Computed values

Ba₂CuO₃ [Immm], +2.4% [010] uniaxial strain, lateral dimensions fixed / DFT-r2SCAN / DOS within ~0.2 eV of EF 0.118 states/eV per atom / total energy per atom referenced to zero strain 3.948 meV atom⁻¹ / stress along the uniaxial loading direction (positive for tension) 3.389 GPa
Zr₃ZnIn₂ [P4/mmm] / SG4 / calculated VBM–CBM gap 0.00 eV
Mg2Pb3GeSn2Se8 [C2/m] / DFT-HSE06 / calculated VBM–CBM gap 0.46 eV
RaAgSF [P4/nmm] / DFT-PBEsol / incompressibility 59 GPa
CoGe [F-43m] / MS-PBEl / DOS within ~0.2 eV of EF 0.588 states/eV per atom / average vF 5.017 10⁵ m/s
LaRuPb [P4/nmm] / DFT-HSE06 / cell volume per atom 26.0 Å3/atom
BaPtZn₃ [Pm3̄m] / MACE-MPA-0 (machine-learned potential) / GH 28.01 GPa / Hill Young's modulus EH 73.12 GPa / C11 158.2 GPa / C12 14.77 GPa / C44 13.11 GPa / Poisson's ratio (Hill) 0.305
Ir₂Rh₄Al₃Cd₃ [Pmmm] / DFT-PBEsol / DOS within ~0.4 eV of EF 0.410 states/eV per atom / GH 88.08 GPa / Hill Young's modulus EH 229.1 GPa / Poisson's ratio (Hill) 0.301 / polycrystalline longitudinal sound velocity 5.182 km s⁻¹ / polycrystalline shear wave velocity 2.767 km s⁻¹